## an extra Cs atom in amorphous InGaZnO4, Fermi level at mid-gap
HSE06 on r2SCAN geometries results
remark: not checked against measurements; a learned potential made the glass
equilibrium charge state: 1 e

## additional K atom in carbon-doped oxide (SiCOH) with one methyl per Si atom, electron chemical potential at midgap
r2SCAN+rVV10 on r2SCAN geometries results
remark: not checked against measurements; the glass is a bond-switching model
equilibrium charge state: 1 e

## an extra Y atom in hydrogenated amorphous silicon carbonitride (SiCN:H) with 39% H, Fermi level at mid-gap
r2SCAN+rVV10 on r2SCAN geometries results
remark: not checked against measurements; the glass is a bond-switching model
equilibrium charge state: 1 e

## interstitial Ru atom in hydrogenated amorphous carbon (a-C:H) containing 36 at.% H, electron chemical potential at midgap
r2SCAN+rVV10 on r2SCAN geometries results
remark: not checked against measurements; the glass is a bond-switching model
equilibrium charge state: 0.00 e